Simulation summary

formula, space group, system, theory, remark, result, experiment
SrPbTi2O6, P4/mmm, +1.5% biaxial strain in the (001) plane, mBJ, doubtful, harmonic average of the effective mass of holes over crystal directions 1.891 mₑ, -
GeMgO2, P4/nmm, -, r²SCAN, -, harmonic average of the effective mass of holes over crystal directions 1.097 mₑ, -
rock-salt RbH, Fm-3m, +1.5% biaxial strain in the (001) plane, GGA-PBE, -, harmonic average of the effective mass of holes over crystal directions 0.993 mₑ; strain energy per atom 0.942 meV per atom; average in-plane stress (tensile positive) 0.372 GPa, -
Na2O5Si2, Ccc2, -, GLLB-SC, doubtful, harmonic average of the effective mass of holes over crystal directions 4.670 mₑ, -
AgBrClNa, R3m, -, r²SCAN, -, harmonic average of the effective mass of holes over crystal directions 1.264 mₑ, -
GeSiO4, C2221, -, r²SCAN, -, harmonic average of the effective mass of holes over crystal directions 2.583 mₑ, -
Bi2LiO4Rb, C2, -, GGA-PBE, doubtful, harmonic average of the effective mass of holes over crystal directions 2.245 mₑ, -
Cd2S4SeZn3, R3m, under 1.5 GPa pressure, r2SCAN+rVV10, -, harmonic average of the effective mass of holes over crystal directions 0.367 mₑ, -
O3-CoNaO2, R-3m, under 5 GPa pressure, SCAN, -, harmonic average of the effective mass of holes over crystal directions 3.653 mₑ, -
O4TiZr, P2_1/m, under 9 GPa pressure, r²SCAN, doubtful, harmonic average of the effective mass of holes over crystal directions 1.214 mₑ, -
LiNbO3-type MgO3Si, -, "biaxially strained by +2.4% in the (0001) plane, cell otherwise fixed", WC, -, harmonic average of the effective mass of holes over crystal directions 1.846 mₑ, -
Ga3P2As, Imm2, -, DFT-LDA, -, harmonic average of the effective mass of holes over crystal directions 0.172 mₑ, -
defect chalcopyrite HgIn2Se4, -, -, r²SCAN, -, harmonic average of the effective mass of holes over crystal directions 0.267 mₑ, -
Ge3O8W, C2, -, r²SCAN, doubtful, harmonic average of the effective mass of holes over crystal directions 8.422 mₑ, -
SrHfN2, P4/nmm, at 20 GPa, GGA-PBEsol, -, harmonic average of the effective mass of holes over crystal directions 0.442 mₑ, -
Al4As5Ga4P3, Pm, "+1.6% strain along the [010] axis, no transverse cell relaxation", r²SCAN, -, harmonic average of the effective mass of holes over crystal directions 0.272 mₑ, -
ScGa2AlN4, P3m1, -, GGA-PBE, -, harmonic average of the effective mass of holes over crystal directions 0.574 mₑ; G_VRH 74.54 GPa; polycrystalline Young's modulus (Hill) 194.0 GPa; elastic stiffness c11 289.1 GPa; elastic stiffness c12 105.2 GPa, -
SnScSbTe4, -, sheet, GGA-PBE, -, harmonic average of the effective mass of holes over crystal directions 0.206 mₑ, -
corundum-type In2O3, R-3c, "+3.6% biaxial strain in the (0001) plane, other dimensions held", LAK, -, harmonic average of the effective mass of holes over crystal directions 2.794 mₑ; strain energy per atom 39.50 meV per atom; average in-plane stress (tensile positive) 13.14 GPa, -
Mo4SSe7, P3m1, under biaxial strain of +1.6% in the (0001) plane, PBE+D3(BJ), -, harmonic average of the effective mass of holes over crystal directions 0.916 mₑ; strain energy per atom 6.583 meV per atom; average in-plane stress (tensile positive) 3.449 GPa, -
Br3ClCs4, Cmmm, under biaxial strain of -1% in the (001) plane, PBE+D4, doubtful, harmonic average of the effective mass of holes over crystal directions 1.596 mₑ, -
AlInO3, R32, under biaxial strain of +1.6% in the (11-20) plane, GGA-PBEsol, doubtful, harmonic average of the effective mass of holes over crystal directions 1.637 mₑ, -
Cl8TiZr, P2, -, PBE+D3(BJ), doubtful, harmonic average of the effective mass of holes over crystal directions 1.989 mₑ, -
Pt2S2Se4Ti, -, "two-dimensional (2D) nanosheet, uniaxial Δa/a0 = -2%, with a the shortest lattice vector", GGA-PBEsol, -, harmonic average of the effective mass of holes over crystal directions 0.266 mₑ; strain energy per atom 3.377 meV per atom; 2D uniaxial stress σ (positive in tension) -1.459 N/m, -
cubic I3PbRb, -, -, RPBE, -, harmonic average of the effective mass of holes over crystal directions 0.186 mₑ; G_VRH 5.77 GPa; polycrystalline Young's modulus (Hill) 15.04 GPa; elastic stiffness c11 29.69 GPa; elastic stiffness c12 4.36 GPa, -
CoHf4Ir3Sb4, P-43m, -, GGA-PBEsol, -, harmonic average of the effective mass of holes over crystal directions 0.352 mₑ, -
AsGa2P, Pmn2_1, under biaxial strain of +2% in the (001) plane, PBEsol+D3, -, harmonic average of the effective mass of holes over crystal directions 0.128 mₑ, -
RbLiNb2O6, R32, on the lattice of KLiNb2O6, GGA-PBEsol, -, harmonic average of the effective mass of holes over crystal directions 1.880 mₑ, -
trigonal Se, P3221, -, rev-vdW-DF2, -, harmonic average of the effective mass of holes over crystal directions 0.249 mₑ, "hole mass = 1.4 m_e (trigonal, density-of-states)"
B2Ga2N3P, P3m1, -, GGA-PBEsol, -, harmonic average of the effective mass of holes over crystal directions 0.400 mₑ, -
rock-salt MgO, -, -, DFT-LDA, -, harmonic average of the effective mass of holes over crystal directions 0.866 mₑ, -
B5GaN3P3, P-6m2, -, rev-vdW-DF2, -, harmonic average of the effective mass of holes over crystal directions 0.189 mₑ, -